formula	symmetry	system	theory	result
Ti2WRh	-	(110)-oriented film, t ≈ 9 Å, outermost Ti atoms replaced with Hf	HSE	density of electronic states g(E) within roughly 0.2 eV on either side of the Fermi level 0.689 states/eV per atom
CuAl3	R-3m	(11-20) surface, 5.6 Å film	MACE-MPA-0 (machine-learned potential)	surface energy γ 0.95 J m⁻²